First-principles data

C14H14N4 in P-1, #2; r2SCAN+rVV10; energy above hull 230 meV/atom; cohesive energy 4.97 eV/atom; density 1.38 g/cm³
C10H8CdCl2N2 in C2/c; HSE06; calculated band gap 3.74 eV
Al2PbS4 in Cccm, #66; r²SCAN; bulk modulus 40 GPa
FeP4O12 in Pnma, #62; HSE06; calculated least direct gap 2.69 eV